| Crystal | Symmetry | Case | Theory | Remark | Result |
|---|---|---|---|---|---|
| HfTa₃V₄C₈ | Pm | Vac_C⁰ (site 7 of 8), periodic cell with 32 atoms | DFT-r2SCAN | - | density of states within about 0.4 eV of the Fermi level 0.434 states/eV per atom |
| Au₇Ag₂In₂ | C2/m | - | r²SCAN+SOC | - | density of states within about 0.4 eV of the Fermi level 0.301 states/eV per atom |
| SrYO | C2/m | - | GAM | - | density of states within about 0.4 eV of the Fermi level 0.738 states/eV per atom |
| Ti₃Ni₃Ge₂Si | P6̄2m | Si_Ni⁰, periodic cell with 27 atoms | DFT-PBEsol | - | density of states within about 0.4 eV of the Fermi level 0.708 states/eV per atom |
| Ca₂RuPt₃Si₄ | P4̄m2 | V_Pt⁰ (5-fold site), periodic cell with 30 atoms | DFT-PBEsol | - | density of states within about 0.4 eV of the Fermi level 0.369 states/eV per atom |
| TaIrCo | P6₃/mmc | Nb_Ta, 25% Nb substitution | DFT (LDA) | - | density of states within about 0.4 eV of the Fermi level 0.674 states/eV per atom |
| Zr6GaAl | P-6m2 | neutral Al-on-Ga antisite, 48-atom cell | DFT-r2SCAN | - | density of states within about 0.4 eV of the Fermi level 0.837 states/eV per atom |
| MnHgTe₂ | R3̄m | Ga_Hg, 1 out of 7 | DFT-r2SCAN | doubtful: it relaxed to a cell whose proportions differ from the given one's by over 8% | density of states within about 0.4 eV of the Fermi level 0.443 states/eV per atom; spin polarisation near the Fermi level 30.54 %; net spin moment of the cell 27.55 μB; largest spin moment on one atom 4.199 μB |